Tb3ONSe2 [C2/m] / Boltzmann equation in r2SCAN / wave-like tunneling fraction of the lattice thermal conductivity at room temperature from the Boltzmann transport equation with r2SCAN: 3 % / average lattice thermal conductivity at room temperature from the Boltzmann transport equation with r2SCAN: 4.47 W/(m·K) / lattice thermal conductivity anisotropy κ$_{max}$/κ$_{min}$ at room temperature (r2SCAN): 2.1 / lattice thermal conductivity along the least conductive direction at room temperature (r2SCAN): 3.16 W/(m·K) / mode-averaged phonon linewidth normalized by frequency at room temperature with the r2SCAN meta-GGA: 1.0 %
CaCo2PtO6 [C2] / Boltzmann equation in r2SCAN / wave-like tunneling fraction of the lattice thermal conductivity at room temperature from the Boltzmann transport equation with r2SCAN: 1 % / average lattice thermal conductivity at room temperature from the Boltzmann transport equation with r2SCAN: 20.48 W/(m·K)
orthorhombic YCuS$_2$ [Pnma, #62] / Boltzmann equation in r2SCAN / wave-like tunneling fraction of the lattice thermal conductivity at room temperature from the Boltzmann transport equation with r2SCAN: 13 % / average lattice thermal conductivity at room temperature from the Boltzmann transport equation with r2SCAN: 1.71 W/(m·K)
Rh2S3 [Pbcn] / DFT-r2SCAN / wave-like tunneling fraction of the lattice thermal conductivity at room temperature from the Boltzmann transport equation with r2SCAN: 1 % / ratio of κ$_L$ in the most conductive direction to that in the least conductive at room temperature (Boltzmann transport, r²SCAN): 1.35 / κ$_{lat}$ along the lowest-conductivity axis (T = 300 K, BTE, r²SCAN): 17.70 W/(m·K) / r2SCAN BTE mode-averaged phonon linewidth normalized by frequency at room temperature: 0.4 % / phonon thermal conductivity κ$_{ph}$ in the direction where it is highest, from the Boltzmann equation with r2SCAN at room temperature: 23.94 W/(m·K) / MFP below which phonons contribute 50% of κ$_{lat}$ at room temperature (r²SCAN, BTE): 110.2 nm